{"compound": "V₂Mg₂CuO₈", "space_group": "#14", "method": "r²SCAN shifted to the HSE06 gap", "refractive index at 589 nm (at 9° from a)": 1.98, "refractive index at 589 nm (along b)": 2.08, "refractive index at 589 nm (nearly perpendicular to the ab plane)": 2.13}
{"compound": "CuRh₉Ni₂", "space_group": "#123", "method": "r²SCAN", "calculated band gap [eV]": 0.0}
{"compound": "In₂Pd₈S", "space_group": "#123", "method": "r²SCAN", "states at the Fermi level per eV per atom of its element (Pd 4d)": 0.23, "states at the Fermi level per eV per atom of its element (In 5s)": 0.12, "states at the Fermi level per eV per atom of its element (In 5p)": 0.085, "states at the Fermi level per eV per atom of its element (S 3p)": 0.46}
{"compound": "Rh2IrPt", "space_group": "Pmmm", "method": "r²SCAN", "mean Bader basin volume (Rh) [Å³]": 13.2, "mean Bader basin volume (Ir) [Å³]": 14.9, "mean Bader basin volume (Pt) [Å³]": 15.5}
{"compound": "Sr3Cu2O7", "space_group": "I4/mmm", "method": "r²SCAN", "hydrostatic bulk modulus [GPa]": 126}
{"compound": "Pt₄MnLa₂Ge₃", "space_group": "#115", "method": "r²SCAN", "largest spin moment within a sphere [μB]": 3.92}
{"compound": "CaAu", "space_group": "Cmcm", "method": "r²SCAN", "states at the Fermi level per eV per atom of its element (Ca 3d)": 0.55, "states at the Fermi level per eV per atom of its element (Au 5d)": 0.046}
{"compound": "MoNb₃", "space_group": "#123", "method": "r²SCAN", "states at the Fermi level per eV per atom of its element (Nb 4d)": 1.04, "states at the Fermi level per eV per atom of its element (Mo 4d)": 0.90}
{"compound": "Rh₃RuLa₂", "space_group": "#194", "method": "r²SCAN", "energy of formation [eV per atom]": -0.6}
{"compound": "Fe₄LaSi₄", "space_group": "#87", "method": "r²SCAN", "net moment [μB per atom]": 0.0}
{"compound": "C16H20Mo6N6NiO22", "space_group": "P-1", "method": "r²SCAN+rVV10", "field gradient Vzz (Ni) [×10²¹ V/m²]": -2.90, "field gradient's asymmetry (Ni)": 0.11, "quadrupole coupling size (Ni) [MHz]": 11.4, "highest NQR line (Ni) [MHz]": 5.70}
{"compound": "PuGd₂O₆", "space_group": "#71", "method": "r²SCAN", "electron density of states mass [m_e]": 1.3, "effective density of conduction states at 300 K [per cm³]": 3.6e+19, "distance to the next conduction band of its spin [eV]": 0.48, "distance to the conduction bottom of the other spin [eV]": 1.37, "hole mass [m_e]": 1.8, "hole density of states mass [m_e]": 1.8}
{"compound": "FePrGe₂O₇", "space_group": "#14", "method": "r²SCAN+U", "volume [Å³ per atom]": 13}
{"compound": "Al₂Nb", "space_group": "#65", "method": "r²SCAN", "permittivity at 633 nm (ε1)": 1.3, "permittivity at 633 nm (ε2)": 17}
{"compound": "Cs3CaMg2Cl9", "space_group": "P-3m1", "method": "r²SCAN+rVV10", "mean Bader charge (Cs) [e]": 0.87, "mean Bader charge (Ca) [e]": 1.59, "mean Bader charge (Mg) [e]": 1.75, "mean Bader charge (Cl) [e]": -0.86}
{"compound": "Ca4BiSbS", "space_group": "Cmcm", "method": "HSE06", "calculated least direct gap [eV]": 1.50, "calculated band gap with spin-orbit coupling [eV]": 1.04, "calculated least direct gap with spin-orbit coupling [eV]": 1.17}
{"compound": "Ru₃VTi₂", "space_group": "#123", "method": "r²SCAN", "plasma frequency [eV]": 3.43, "rms Fermi velocity [×10⁵ m/s]": 4.18, "resistivity times mean free path [×10⁻¹⁶ Ω m²]": 20.9, "lowest plasma frequency [eV]": 3.00, "highest plasma frequency [eV]": 3.63, "resistivity times mean free path along best axis [×10⁻¹⁶ Ω m²]": 17.5}
{"compound": "Zr₂MnLaN₄", "space_group": "#63", "method": "r²SCAN", "mean Bader charge (La) [e]": 1.78, "mean Bader charge (Mn) [e]": 1.08, "mean Bader charge (Zr) [e]": 2.14, "mean Bader charge (N) [e]": -1.79}
{"compound": "InPd₄MgSc₂", "space_group": "#123", "method": "r²SCAN", "permittivity at 633 nm (ε1)": -1.9, "permittivity at 633 nm (ε2)": 6.7}
{"compound": "U₆Pd₄Cs₂S₁₇", "space_group": "#128", "method": "r²SCAN", "hole mass (in the ab plane) [m_e]": 3.3, "hole mass (along c) [m_e]": 3.2}
{"compound": "OsKCl₂F₆", "space_group": "#59", "method": "r²SCAN+rVV10", "largest spin moment within a sphere [μB]": 1.39}
{"compound": "Sn₂GeI₆", "space_group": "#162", "method": "r²SCAN+rVV10 shifted to the HSE06 gap", "calculated onset above band gap [eV]": 0.27, "onset of direct absorption at 10 per μm [eV]": 3.03, "direct absorption at 589 nm [per μm]": 0.00, "efficiency of an ideal solar cell 0.5 μm thick by direct absorption [%]": 10.2}
{"compound": "TaNbNi14", "space_group": "P4/mmm", "method": "r²SCAN", "nearest neighbours (Ni–Ni) [Å]": 2.47, "nearest neighbours (Nb–Ni) [Å]": 2.53, "nearest neighbours (Ta–Ni) [Å]": 2.53}
{"compound": "KCdVBr6", "space_group": "C2/c", "method": "HSE06", "calculated band gap [eV]": 2.7}
{"compound": "PdOsLu₂", "space_group": "#123", "method": "r²SCAN", "unscreened plasma energy of free electrons [eV]": 4.09, "least unscreened plasma energy over polarisations [eV]": 3.40, "lowest plasmon [eV]": 11.61, "sunlight absorbed by an opaque piece [%]": 42, "daylight through a 10 nm film [%]": 25, "width of hyperbolic range [eV]": 0.00}
{"compound": "InFe₄Sb₁₂", "space_group": "#204", "method": "r²SCAN", "energy of formation [eV per atom]": 0.0}
{"compound": "C₂₀H₂₆CuN₄O₈", "space_group": "#2", "method": "r²SCAN+rVV10", "nearest neighbours (H–O) [Å]": 0.99, "nearest neighbours (H–C) [Å]": 1.08, "nearest neighbours (C–O) [Å]": 1.24, "nearest neighbours (N–C) [Å]": 1.29, "nearest neighbours (C–C) [Å]": 1.38, "nearest neighbours (Cu–O) [Å]": 1.92}
{"compound": "PtCaGeO₆", "space_group": "#163", "method": "r²SCAN", "bulk over shear modulus": 2.11, "longitudinal sound speed [km/s]": 5.67, "transverse sound speed [km/s]": 3.06, "mean sound speed [km/s]": 3.41, "Debye temperature [K]": 439, "minimum lattice thermal conductivity [W/(m K)]": 1.2}
{"compound": "ZrAg₂KF₈", "space_group": "#2", "method": "HSE06", "sizes of the largest moments within atomic spheres (Ag) [μB]": 0.30, "sizes of the largest moments within atomic spheres (F) [μB]": 0.17}
{"compound": "CrGaS₃", "space_group": "#62", "method": "r²SCAN", "nearest neighbours (Ga–S) [Å]": 2.26, "nearest neighbours (Cr–S) [Å]": 2.42}
{"compound": "TiCrCuSe₄", "space_group": "#74", "method": "r²SCAN", "volume [Å³ per atom]": 20}
{"compound": "AlRu₅Sc₂B₂", "space_group": "#127", "method": "r²SCAN", "interband ε2 (0.5 eV)": 101, "interband ε2 (0.75 eV)": 63, "interband ε2 (1 eV)": 37, "interband ε2 (1.25 eV)": 21, "interband ε2 (1.5 eV)": 14, "interband ε2 (2 eV)": 11}